compound & space group & method & remark & result \\
\hline
Co5LuP3 & Pnma & DFT (r2SCAN) & the magnetic order is undecided & net magnetic moment μ 0.11 μ_B/atom \\
Y2Mo3Al & P63/mmc & DFT-PBE & - & atomic volume 19.8 Å³ per atom \\
Sr2CrO4Cl & Pbcm & r²SCAN+U & the magnetic order is undecided & net magnetic moment μ 0.12 μ_B/atom \\
Ni$_{6}$Ta$_{7}$ & R-3m, No. 166 & DFT-PBE & - & net magnetic moment μ 0.00 μ_B/atom \\